DFT results

- MgZn2O3 (P-3m1): r2SCAN+D3(BJ)-ATM V/N 10 Å3/atom
- LaCe2In2 (Imm2): PBEsol V/N 29 Å3/atom